With r2SCAN+rVV10//rev-vdW-DF2, we obtain for NH2NH adsorbed on ethylbenzene-precovered Ru(10-15) (1.8 PhEt/nm²) (1.69 nm² cell, PhEt: ethylbenzene) (remark: the same calculation in rev-vdW-DF2 missed its lab check on clean surfaces; the clean surface was searched harder than the layer; the clean surface's cell may differ in width) a change in adsorption energy from the clean surface (positive if weaker) of 0.38 eV. Calculations on iron replacing gallium next to silicon replacing gallium in beta-gallium(III) oxide (C2/m, monoclinic) (lowest-energy structure taken separately for each charge) with DD-r2SCAN (remark: not checked against measurements) yield a relaxation volume (charge 0) of 0.4 Å³. With vdW-DF2, we obtain for O2/WC(0001) (W-terminated, clean) (non-dissociative adsorption, θ = 1.14 nm⁻²) (remark: the same calculation in r2SCAN+rVV10 missed its lab check; at best metastable, as a reacted form is lower in r2SCAN+rVV10) an adsorption energy (negative if bound) of -1.20 eV. With DD-RSH-CAM, we obtain for interstitial Pt in Si2CN4 (Aea2) (remark: a lower state may be missing; this method missed its lab check on levels) a zero phonon line (electron capture at charge +1) of 4.57 eV, a relaxation energy (electron capture at charge +1) of 2.14 eV, a mean phonon energy (electron capture at charge +1) of 61 meV, a classical barrier to nonradiative capture (electron capture at charge +1) of 0.69 eV, an emission peak if radiative (electron capture at charge +1) of 2.43 eV and an emission width at 300 K (electron capture at charge +1) of 0.94 eV. Calculations on the band of the antisymmetric N-H stretch of hydrogen-bonded NH2 bonded to Si (mixed with the antisymmetric N-H stretch of weakly hydrogen-bonded NH2 bonded to Si; one mode per cell) at the reacting site after the step Ru(dmbd)(CO)3 → Ru(dmbd)(CO)2* + CO (dmbd = 2,3-dimethylbutadiene) on (0001) face of beta-Si3N4 carrying 6.0 NH2 sites and 6.0 NH sites per nm² (supercell cross-section 1.5 nm²) with rev-vdW-DF2 (remark: such values missed their lab check in r2SCAN+rVV10; the product may have lower forms) yield a harmonic wavenumber of 3524 cm-1. With RPBE, we obtain for a single Na adatom on the Au(111) surface (remark: the same calculation in r2SCAN+rVV10 missed its lab check on metal adatoms) an adsorption energy from the free atom (negative if bound) of -2.008 eV. Calculations on the reaction Ta(CH3O)5(NH3)* → Ta(CH3O)4(NH3)* + CH3O* on N-terminated ε-TaN(10-11) with harmonic transition-state theory on optB88-vdW//rev-vdW-DF2 (remark: the same calculation in rev-vdW-DF2 missed its lab check on barriers; the barrier may be too low, as DFT didn't follow the whole path) yield a log10 of the forward rate constant in s⁻¹ (200 °C) of 12.9, a log10 of the forward rate constant in s⁻¹ (300 °C) of 12.9, a log10 of the forward rate constant in s⁻¹ (400 °C) of 12.9 and a log10 of the backward rate constant in s⁻¹ (300 °C, per site at unit coverages) of -0.6. With HSE06 on r2SCAN geometries, we obtain for an O atom (bonded to 2 Ga and 1 Zn; 3.54 Å from the defect) at an O vacancy with one H 3.9 Å away (charge -1; as H on metal; the missing O was bonded to 3 Ga; the metals nearest to the vacant site are Ga at 1.3 Å, Ga at 1.5 Å, Zn at 1.8 Å, Zn at 3.2 Å and Zn at 3.3 Å) in amorphous Ga-Zn mixed oxide with a molar Ga-to-Zn ratio of 1:1 (remark: such values missed their lab check; a learned potential made the glass; metals trap two of the electrons) a quadrupole coupling C_Q of ¹⁷O of 5.85 MHz.